DFT results

Q: What does AM05 give for ThMn2 (space group P6_3/mmc, No. 194) (ferromagnetic configuration)?
A: The density of states within about 0.4 eV of the Fermi level is 1.323 states/eV per atom, the spin polarisation near the Fermi level is -4.82 % and the largest spin moment on one atom is 1.723 μB.

Task: estimate the PBE+D3(BJ) result for HfTi4Se10 (space group P-3m1, No. 164) (ε_biax = +0.8% in the (0001) plane) (remark: doubtful: the average over energy may be far from the value at the Fermi level itself, and can even change the other way).
Answer: density of states within about 0.4 eV of the Fermi level 0.293 states/eV per atom

Task: estimate the PBEsol result for Au4Cu5Sn3 (space group P3m1, No. 156).
Answer: density of states within about 0.4 eV of the Fermi level 0.258 states/eV per atom

Q: What does PBE give for VW (space group Pm-3m, No. 221)?
A: The density of states within about 0.4 eV of the Fermi level is 0.770 states/eV per atom.

Task: estimate the PBE result for HfCo6Ge6 (space group P6/mmm, No. 191) (-2.4% strain applied along the [1-100] axis).
Answer: density of states within about 0.4 eV of the Fermi level 0.739 states/eV per atom, energy relative to the unstrained cell 6.532 meV/atom and uniaxial stress, positive in tension -6.553 GPa

Q: What does PBE give for MnFePt2 (space group Pmmm)?
A: The density of states within about 0.4 eV of the Fermi level is 0.649 states/eV per atom and the largest spin moment on one atom is 3.337 μB.

Q: What does PBE give for ZrTa2C3 (space group P2/m, No. 10)?
A: The density of states within about 0.4 eV of the Fermi level is 0.292 states/eV per atom.

Task: estimate the optB88-vdW result for SnMo3Te8 (space group Pm, No. 6).
Answer: density of states within about 0.4 eV of the Fermi level 0.532 states/eV per atom

Q: What does PBE+D3(BJ) give for Sn5CuO6 (space group Pm, No. 6)?
A: The density of states within about 0.4 eV of the Fermi level is 0.179 states/eV per atom.

Q: What does PBE+D3(BJ) give for W4Se3Te5 (space group Pm, No. 6) (ε_biax = +0.5% in the (001) plane)?
A: The density of states within about 0.4 eV of the Fermi level is 0.272 states/eV per atom, the energy relative to the unstrained cell is 0.627 meV/atom and the mean in-plane stress, positive in tension is 0.964 GPa.

Q: What does PBEsol give for Fe3Co4PtPd4 (space group Pmm2, No. 25) (ε_biax = -2.25% in the (010) plane)?
A: The density of states within about 0.4 eV of the Fermi level is 0.856 states/eV per atom, the spin polarisation near the Fermi level is -53.31 %, the largest spin moment on one atom is 2.958 μB, the energy relative to the unstrained cell is 12.06 meV/atom and the mean in-plane stress, positive in tension is -6.977 GPa.

Q: What does PBE give for Cu3SnO (space group P-4m2, No. 115) (remark: doubtful)?
A: The density of states within about 0.4 eV of the Fermi level is 0.468 states/eV per atom.

Task: estimate the PBE result for Li3Ni4NbO8 (space group C2/m, No. 12) (↑↓↑↓ spin stacking of (010) planes).
Answer: density of states within about 0.4 eV of the Fermi level 0.294 states/eV per atom, largest spin moment on one atom 1.517 μB and energy relative to the ferromagnetic start 14.39 meV per Ni atom

Q: What does WC give for V2RuCoSi2 (space group Pmn2_1, No. 31)?
A: The density of states within about 0.4 eV of the Fermi level is 0.930 states/eV per atom.

Task: estimate the PBE result for Ti3W3Al2C4 (space group P3m1, No. 156).
Answer: density of states within about 0.4 eV of the Fermi level 0.465 states/eV per atom

Task: estimate the LDA result for Cu2CoSnSe4 (space group Fmm2, No. 42) (shear strain of +0.75% between the [100] and [010] directions).
Answer: density of states within about 0.4 eV of the Fermi level 0.603 states/eV per atom, largest spin moment on one atom 1.263 μB, energy relative to the unstrained cell 0.040 meV/atom and shear stress 0.078 GPa

Q: What does r²SCAN+D3(BJ) give for Pt2Se3Te (space group P-3m1, No. 164)?
A: The density of states within about 0.4 eV of the Fermi level is 0.275 states/eV per atom.

Task: estimate the PBEsol result for TiRuO4 (space group P2_1/c, No. 14).
Answer: density of states within about 0.4 eV of the Fermi level 0.665 states/eV per atom, spin polarisation near the Fermi level -14.93 % and largest spin moment on one atom 0.392 μB

Q: What does LDA give for PbSi2Ge3 (space group F222, No. 22)?
A: The density of states within about 0.4 eV of the Fermi level is 0.142 states/eV per atom.

Task: estimate the r2SCAN result for Zr6C5N (space group C2/m, No. 12).
Answer: density of states within about 0.4 eV of the Fermi level 0.154 states/eV per atom

Q: What does PBE give for Pd5Hg (space group P3m1, No. 156) (ε_biax = +0.5% in the (11-20) plane) (remark: doubtful)?
A: The density of states within about 0.4 eV of the Fermi level is 1.244 states/eV per atom.

Q: What does PBEsol give for WNiSi (space group Amm2)?
A: The density of states within about 0.4 eV of the Fermi level is 0.592 states/eV per atom.

Task: estimate the LDA result for PtP2 (space group P-3m1).
Answer: density of states within about 0.4 eV of the Fermi level 0.381 states/eV per atom

Q: What does PBEsol give for Ti2AlO4 (space group Fd-3m, No. 227) (at p = 12 GPa)?
A: The density of states within about 0.4 eV of the Fermi level is 0.454 states/eV per atom.

Q: What does r2SCAN give for HfNbO4 (space group P21)?
A: The density of states within about 0.4 eV of the Fermi level is 0.462 states/eV per atom.

Task: estimate the WC result for HfTi2TaSi8 (space group Pm) (at 8 GPa).
Answer: density of states within about 0.4 eV of the Fermi level 0.348 states/eV per atom

Q: What does PW91 give for MgCuAl4O8 (space group F-43m, No. 216) (remark: doubtful)?
A: The density of states within about 0.4 eV of the Fermi level is 0.235 states/eV per atom and the spin polarisation near the Fermi level is -77.70 %.

Q: What does LDA give for thiospinel CuCo2S4 (at p = 2.5 GPa)?
A: The density of states within about 0.4 eV of the Fermi level is 0.462 states/eV per atom.

Task: estimate the r²SCAN+rVV10 result for NbW3Se8 (space group Imm2, No. 44) (remark: doubtful).
Answer: density of states within about 0.4 eV of the Fermi level 0.248 states/eV per atom

Q: What does PBE give for Nb4Pd3P8 (space group P-4m2, No. 115) (at p = 6 GPa)?
A: The density of states within about 0.4 eV of the Fermi level is 0.407 states/eV per atom.

Q: What does PBE give for Zr4Al2CN (space group P-3m1)?
A: The density of states within about 0.4 eV of the Fermi level is 0.373 states/eV per atom.

Q: What does PBEsol give for In2GaBi3 (space group C222, No. 21) (ε_biax = +0.8% in the (100) plane)?
A: The density of states within about 0.4 eV of the Fermi level is 0.371 states/eV per atom and the mean in-plane stress, positive in tension is 0.566 GPa.